Calculated properties

DFT (PBE) run on YSc2InN4 [Pmm2], +1.6% biaxial strain in the (001) plane finished: E_strained − E_unstrained = 7.171 meV/atom, average of the two in-plane principal stresses (tension taken as positive) = 5.915 GPa
SevenNet-l3i5+D3(BJ) (machine-learned potential) run on PbFCl-type calcium hydride bromide, +2% biaxial (001) strain at constant perpendicular cell length finished: E_strained − E_unstrained = 4.721 meV/atom, average of the two in-plane principal stresses (tension taken as positive) = 1.887 GPa